Computed values

the reaction MoO2Br2* → MoO2Br* + Br* on Mo(110) precovered with 6.2 O per nm², 1.12 nm² cell | optB88-vdW//rev-vdW-DF2 (remark: the same calculation in rev-vdW-DF2 missed its lab check on clean surfaces' barriers; the layer rearranges into a higher form than its reference, and a lower one may exist; it may split as it lands) | transition-state energy relative to the adsorbed reactant 0.36 eV
gaseous IrF2Cl, name: chlorodifluoroiridium | binary-encounter-Bethe (BEB) theory on Hartree-Fock orbitals with an ωB97M-V threshold (remark: not checked against measurements; Hartree-Fock's electronic state may differ from DFT's) | maximum total electron-impact ionization cross section 9.16 Å² | electron impact energy at maximum σ<sub>ion</sub> 94 eV
hydroxylated monoclinic HfO2(-111), with 2.3 terminal OH and 2.3 bridging OH per nm², reaction O-H* + SiH3(NSi2H6) → O-SiH3* + disilazane (first ligand exchange), 1.31 nm² cell | r2SCAN+rVV10 (remark: a more strongly bound state lies off this path; other bonds change too) | zero-point energy correction to the activation energy from the adsorbed state -0.09 eV
ruthenium aluminide (Pm-3m), randomly distributed O interstitials, defect-to-lattice-site ratio 2.8:100 | r2SCAN on PBEsol geometries | approximate percentage of the projected density of states at E<sub>F</sub> on Ru atoms 100 % | approximate percentage of the projected density of states at E<sub>F</sub> on Al atoms 0.0 % | approximate percentage of the projected density of states at E<sub>F</sub> on O atoms 0.0 %
N on O's site in amorphous In-Ga-Zn oxide (In:Ga:Zn = 4:2:3), Fermi level at the conduction band minimum, against ½N2 and ½O2 | r2SCAN meta-GGA (remark: a learned potential made the glass; not checked against measurements, and a related check on crystals missed) | formation energy spread (1σ) over sites at charge +1 0.31 eV | formation energy spread (1σ) over sites at charge -1 0.33 eV
dissociation of adsorbed SiCl<sub>2</sub>CH<sub>3</sub> into adsorbed CH<sub>3</sub> and SiCl<sub>2</sub> on the Si-terminated TaSi<sub>2</sub>(10-12) surface | rev-vdW-DF2 (remark: this method missed its lab check) | transition-state energy relative to the adsorbed reactant 0.80 eV
Ge-doped rutile TiO<sub>2</sub> (1 Ge replacing Ti in 8 formula units), fully strained epitaxial (101) film on SnO<sub>2</sub>, P1 phase, ideal rutile axes, monodomain, T = 0 K, fixed strain | DFT-LDA (remark: the same calculation in r2SCAN+rVV10 missed its lab check; the cell is polar, so this may be a frozen ferroelectric's response; undoped rutile TiO2 comes out much too soft) | smallest eigenvalue of the static dielectric tensor 52.6 | intermediate principal value of the static permittivity tensor 62.0 | maximum static dielectric eigenvalue ε<sub>max</sub> 89.8
thermal ALD of Ir on Ir(111) from Ir(CH2CHCHCH2)Cp, then NH3, then H2, doses: 10 Pa for 2 s then 100 Pa for 10 s then 100 Pa for 10 s, with 5 s purges | a mean-field microkinetic model on r2SCAN+rVV10//rev-vdW-DF2 (worse than guessing on published processes) (remark: this model missed its lab check; the model has no sink for the precursor's carbon, so any that stays limits growth; no sign that the precursor is stable) | atomic layer deposition window, upper temperature (scanned 50–400 °C) 400 °C